{"compound": "Sc4PdZn3", "space_group": "No. 123", "method": "DFT (r2SCAN)", "interband contribution to ε2 at 0.5 eV": 25, "interband contribution to ε2 at 0.75 eV": 19, "interband contribution to ε2 at 1 eV": 19, "interband contribution to ε2 at 1.25 eV": 18, "interband contribution to ε2 at 1.5 eV": 15, "interband contribution to ε2 at 2 eV": 13}
{"compound": "CrVO3", "space_group": "No. 1", "method": "r²SCAN+U", "largest sphere-integrated spin magnetic moment [Bohr magnetons]": 2.43}
{"compound": "La2Ni3P", "space_group": "Fmmm", "method": "DFT (r2SCAN)", "interband contribution to ε2 at 0.5 eV": 67, "interband contribution to ε2 at 0.75 eV": 43, "interband contribution to ε2 at 1 eV": 43, "interband contribution to ε2 at 1.25 eV": 36, "interband contribution to ε2 at 1.5 eV": 28, "interband contribution to ε2 at 2 eV": 19}
{"compound": "K2Cu3PdF12", "space_group": "No. 5", "method": "DFT (r2SCAN)", "VB1–VB2 splitting in the spin channel of the VBM [eV]": 0.00}
{"compound": "MnAu2F8", "space_group": "P-1", "method": "r²SCAN+U+rVV10", "E_above_hull [meV per atom]": 78, "ρ [g/cm³]": 6.49, "formation energy with SOC [eV atom⁻¹]": -1.638}
{"compound": "CsAg2AuTe2", "space_group": "C2/m", "method": "r²SCAN+rVV10", "average Bader volume of Cs [Å³]": 37.8, "average Bader volume of Ag [Å³]": 20.5, "average Bader volume of Au [Å³]": 24.1, "average Bader volume of Te [Å³]": 37.6}
{"compound": "NaAgPuCl5", "space_group": "No. 15", "method": "r²SCAN+rVV10", "electron effective mass m* [m0]": 16.00}
{"compound": "calcium titanosilicate", "space_group": "No. 15", "method": "DFT (r2SCAN)", "EFG tensor eigenvalue Vzz for Ca [×10²¹ V/m²]": 5.28, "ηQ(Ca)": 0.55, "absolute value of the nuclear quadrupole coupling constant of calcium [MHz]": 5.21, "frequency of the uppermost Ca NQR line [MHz]": 1.08, "EFG tensor eigenvalue Vzz for Ti [×10²¹ V/m²]": -8.92, "ηQ(Ti)": 0.33}
{"compound": "BaLaMgTaO6", "space_group": "F-43m", "method": "DFT (r2SCAN)", "formation energy from the elements [eV atom⁻¹]": -3.3}
{"compound": "Tm2CBrCl", "space_group": "No. 156", "method": "r²SCAN+rVV10", "ab-plane effective electron mass [m0]": 0.35, "me*[001] [m0]": 2.2}
{"compound": "Ba3PdCu", "space_group": "No. 11", "method": "DFT (r2SCAN)", "bulk resistivity times mean free path along the axis where the product is largest [×10⁻¹⁶ Ω m²]": 48.2}
{"compound": "BaIr2GaP", "space_group": "No. 107", "method": "DFT (r2SCAN)", "bulk modulus B0 [GPa]": 80}